We ran HSE06 hybrid DFT on C40 TaSi2 (P6422) and found that its lowest optical phonon at the zone centre (negative if imaginary) is 111.0 cm⁻¹.
When Na2LiAs (P63/mmc) is calculated with PET-MAD-S 1.6+D3(BJ) (machine-learned potential), the lowest optical phonon at the zone centre (negative if imaginary) is 73.79 cm⁻¹, the mean lattice thermal conductivity at 300 K is 3.536 W/(m K), the lattice thermal conductivity across the c axis at 300 K is 3.747 W/(m K), the lattice thermal conductivity along the c axis at 300 K is 3.114 W/(m K) and the mean lattice thermal conductivity at 300 K with a single isotope of each element is 3.568 W/(m K).
We ran PET-OMat-S+D3(BJ) (machine-learned potential) on CaAgSCl (R-3m) and found that its lowest optical phonon at the zone centre (negative if imaginary) is 51.62 cm⁻¹.
We ran r2SCAN meta-GGA on In6GaAlP8 (R3m) and found that its lowest optical phonon at the zone centre (negative if imaginary) is 30.22 cm⁻¹, its mean lattice thermal conductivity at 300 K is 30.06 W/(m K), its lattice thermal conductivity across the c axis at 300 K is 33.84 W/(m K), its lattice thermal conductivity along the c axis at 300 K is 22.51 W/(m K) and its mean lattice thermal conductivity at 300 K with a single isotope of each element is 30.29 W/(m K).
When CsNaCdO2 (C2/m) is calculated with B3LYP, the lowest optical phonon at the zone centre (negative if imaginary) is 22.41 cm⁻¹.
When Fr5CuO2Te (P4/mmm) (-2% (110) biaxial strain) is calculated with HSE06 hybrid DFT, the lowest optical phonon at the zone centre (negative if imaginary) is 24.84 cm⁻¹.
When YCo2Sn (I4/mmm) (cell parameters taken from YRh2Sn) is calculated with DFT (PBEsol), the lowest optical phonon at the zone centre (negative if imaginary) is 98.69 cm⁻¹.
When AgNCO (Cmcm) (+2% (100) biaxial strain, out-of-plane dimension fixed) is calculated with HSE06+D3 (remark: doubtful: it relaxed to a cell whose proportions differ from the given one's by over 8%), the lowest optical phonon at the zone centre (negative if imaginary) is 20.67 cm⁻¹.
We ran r2SCAN meta-GGA on Rb2SO2F4 (I4/mmm) and found that its lowest optical phonon at the zone centre (negative if imaginary) is 85.74 cm⁻¹, its mean electronic relative permittivity is 2.102, its long-wavelength refractive index (mean over directions) is 1.450 and its birefringence (extraordinary less ordinary index) is 0.001.
When Cu2Sn (Fm-3m) is calculated with r2SCAN meta-GGA, the lowest optical phonon at the zone centre (negative if imaginary) is 119.2 cm⁻¹.
When Si3CSn2 (Imm2) is calculated with DFT (PBEsol), the lowest optical phonon at the zone centre (negative if imaginary) is 56.35 cm⁻¹.
When Ti3AuAl2 (P4/mmm) is calculated with EAM (force field), the lowest optical phonon at the zone centre (negative if imaginary) is 50.63 cm⁻¹.
When BaPd2Ag4 (I4/mmm) is calculated with r2SCAN meta-GGA, the lowest optical phonon at the zone centre (negative if imaginary) is 62.71 cm⁻¹, the resistivity from phonons at 300 K (in the basal plane) is 14.54 μΩ cm, the resistivity from phonons at 300 K (along c) is 23.76 μΩ cm, the electron-phonon coupling constant λ is 0.217 and the electrons' mean free path at 300 K is 18.10 nm.
When Mg3ZnCd (Imm2) (at a pressure of 1.5 GPa) is calculated with DFT (PBEsol), the lowest optical phonon at the zone centre (negative if imaginary) is 50.84 cm⁻¹.
When Ga3P2Sb (I-4m2) is calculated with r2SCAN meta-GGA (remark: doubtful: the differences between the cells may be largely numerical noise or rounding), the lowest optical phonon at the zone centre (negative if imaginary) is 70.78 cm⁻¹.
When CsCl-type TiCo (sheared by +6.75% between the [001] and [110] axes) is calculated with MEAM (force field), the lowest optical phonon at the zone centre (negative if imaginary) is 273.8 cm⁻¹.
When ZrAgCu4 (F-43m) is calculated with r2SCAN meta-GGA, the lowest optical phonon at the zone centre (negative if imaginary) is 118.5 cm⁻¹.
We ran PET-OMAD-S (machine-learned potential) on Cu2ZnSiSe2Te2 (Fmm2) (uniaxially strained by +1% along [001]) and found that its lowest optical phonon at the zone centre (negative if imaginary) is 55.61 cm⁻¹.
We ran SevenNet-l3i5 (machine-learned potential) on white tin (Sn) (uniaxially strained by +0.5% along [100]) and found that its lowest optical phonon at the zone centre (negative if imaginary) is 43.62 cm⁻¹.
We ran DFT (PBEsol) on GaAl4As4Sb (I-4m2) and found that its lowest optical phonon at the zone centre (negative if imaginary) is 55.82 cm⁻¹.
We ran MACE-MPA-0 (machine-learned potential) on Mg5OTe4 (I-4m2) and found that its lowest optical phonon at the zone centre (negative if imaginary) is 21.95 cm⁻¹.
We ran SevenNet-l3i5 (machine-learned potential) on LaRu2Ga2B (P4/mmm) and found that its lowest optical phonon at the zone centre (negative if imaginary) is 31.65 cm⁻¹.
We ran r2SCAN meta-GGA on MoNi (P21/m) and found that its lowest optical phonon at the zone centre (negative if imaginary) is 115.6 cm⁻¹.
We ran r2SCAN meta-GGA on WPd2Ag (P4/mmm) (-0.75% (001) biaxial strain) and found that its lowest optical phonon at the zone centre (negative if imaginary) is 86.57 cm⁻¹.
We ran r2SCAN meta-GGA on BeZnPbTe3 (Cc) and found that its lowest optical phonon at the zone centre (negative if imaginary) is 29.51 cm⁻¹.
We ran r2SCAN meta-GGA on Cs4AuCuAs2 (C2/m) (+0.75% uniaxial strain along [100]) and found that its lowest optical phonon at the zone centre (negative if imaginary) is 34.26 cm⁻¹.
When Cd2Pb3S3Se2 (Imm2) is calculated with DFT (PBEsol), the lowest optical phonon at the zone centre (negative if imaginary) is -35.24 cm⁻¹.
We ran PET-MAD-S 1.6 (machine-learned potential) on Fr2BaSrF6 (Fm-3m) and found that its lowest optical phonon at the zone centre (negative if imaginary) is -37.32 cm⁻¹.
When HfSn3S3Se5 (P3m1) is calculated with r2SCAN+D3(BJ), the lowest optical phonon at the zone centre (negative if imaginary) is 14.46 cm⁻¹.
When AgCuGa2O4 (P-6m2) (at a pressure of 1.5 GPa) is calculated with DFT (PBEsol), the lowest optical phonon at the zone centre (negative if imaginary) is 45.22 cm⁻¹.
We ran DFT (PBEsol) on In5As4Sb (I-4m2) (+1.6% uniaxial strain along [001]) and found that its lowest optical phonon at the zone centre (negative if imaginary) is 34.83 cm⁻¹.
When Fr2RbH3 (I4/mmm) (-2% (100) biaxial strain) is calculated with SG4, the lowest optical phonon at the zone centre (negative if imaginary) is 23.16 cm⁻¹.